HSE06 on r2SCAN geometries run on a-InGaZnO (In:Ga:Zn = 1:3:2), In atom (neighbours O at 2.12, 2.16, 2.22, 2.24 and 2.35 Å; nearest metal Zn at 3.05 Å; 1.95 Å from the defect) with the most spin in its sphere at an O vacancy (charge +1; the missing O was bonded to 1 In and 2 Zn; nearest metals In at 2.0 Å, Zn at 2.0 Å, Zn at 2.5 Å, In at 3.4 Å and In at 3.4 Å) (remark: a learned potential made the glass; this form is never the stable one in HSE06) finished: net s spin on the atom (in its PAW sphere) = 0.122 electrons, net p spin on the atom (in its PAW sphere) = 0.075 electrons, net d spin on the atom (in its PAW sphere) = 0.011 electrons
RPBE//r2SCAN+rVV10 run on α-cristobalite SiO2(101) surface with a single-silanol density of 4.9 nm⁻², reaction O-Co(C5H5)* + H2O → O-Co(OH)* + CpH (co-reactant's ligand exchange; following O-H* + CoCp2 → O-Co(C5H5)* + CpH; the grafted Co is bonded to one O and one OH of the surface), 1.63 nm² cell (remark: r2SCAN+rVV10 missed its lab check on barriers; a spin crossing wasn't calculated; the reference surface isn't in its lowest form; the reference surface relaxed to a lower form) finished: transition-state energy (relative to the separated reactants) = 0.73 eV, reverse barrier (from the adsorbed products) = 0.49 eV
DFT (r2SCAN) run on wurtzite GaN (space group P63mc), Na on Ga's site, net spin 3 μB at charge +1 and 2 μB at charge 0 (remark: the spin is unsure; such barriers missed their lab check, and real ones can be far lower) finished: classical capture barrier from the configuration-coordinate curves (hole capture at charge 0) = 0.03 eV, Marcus capture barrier (hole capture at charge 0) = 0.03 eV
transition-state theory on HSE06-D3(BJ)//r2SCAN+rVV10 with a CCSD(T) cluster correction run on otherwise H-terminated Si(001)-(2×1), reaction AsH3(g) → AsH2* + H* (dissociative adsorption) at the two atoms of one dimer (bare Si and bare Si), 2.36 nm² cell (remark: r2SCAN+rVV10 missed its lab check on barriers) finished: log10 of the rate constant of crossing the barrier in s⁻¹ (from the adsorbed state, 800 °C) = 9.9, log10 of the rate constant of crossing the barrier in s⁻¹ (from the adsorbed state, 1000 °C) = 10.4
PBEsol on r2SCAN+rVV10 geometries run on vacuum-separated Hf0.5Zr0.5O2 (001) slab containing 2 cation planes and constructed from the nonpolar orthorhombic structure (space group Pbcn), indexed on a 5.0 × 5.7 × 5.2 Å cell, Hf and Zr in alternate planes, bare (remark: not checked against measurements; the film left that phase as it relaxed, and what it became depends on the search) finished: excess energy per surface area (mean of both faces, relative to the crystal) = 1.268 J/m², energy relative to the bulk monoclinic (P21/c) phase = 1261.6 meV per cation, magnitude of the difference between its faces' vacuum levels = 0.00 eV
DFT (r2SCAN) run on cubic Y2O3 (space group Ia-3), C diffusing interstitially, path: the lowest for long-range travel, charge +4 (remark: not checked against measurements) finished: migration barrier = 2.05 eV
ωB97M(2)//PBE0-D3(BJ) run on the gas-phase reaction In(acac)3 + HF → InF(acac)2 + Hacac, acac: acetylacetonato (remark: not checked against measurements) finished: reaction enthalpy at 298 K = 42.1 kJ/mol
DFT (r2SCAN) run on interstitial H in amorphous In-Ga-Zn oxide (In:Ga:Zn = 4:1:1), charge 0, with H bonded to Zn at 1.99 Å, In at 2.21 Å, and 2.35 Å from the nearest O (remark: a learned potential made the glass) finished: Bader charge of H = -0.12 e
B2GP-PLYP-D3(BJ)//ωB97X-D3(BJ) run on gaseous PtO, name: platinum monoxide (remark: not checked against measurements) finished: vertical ionization energy = 10.11 eV
DFT (r2SCAN) run on cubic Cu (space group Fm-3m), isolated [110] wire in vacuum, 1.57 nm in diameter,, 43 atoms per repeat, 300 K, current along the wire (remark: not checked against measurements) finished: ballistic conductance = 28.7 G₀, ballistic conductance per cross-sectional area = 1.14 ×10¹⁵ S/m², ratio to the bulk's ballistic conductance per area = 0.973, ratio to the bulk's conductivity (at the same constant relaxation time) = 0.878
ωB97M-V//ωB97X-D3(BJ) run on gaseous RuH3, name: ruthenium trihydride (remark: a ground state's spin is unsure) finished: change in the anion's energy on relaxing from the neutral's geometry = -0.04 eV
DFT-PBEsol run on B2 CdAu, r2SCAN structure (remark: the lattice has imaginary phonons at 295 K in one or more functionals) finished: product ρλ of resistivity and mean free path (constant mean free path) = 9.27 ×10⁻¹⁶ Ω m²